DFT results

Li9Al4 in C2/m; r2SCAN; average Bader volume per Li atom: 4.0 Å³; average Bader volume per Al atom: 45.3 Å³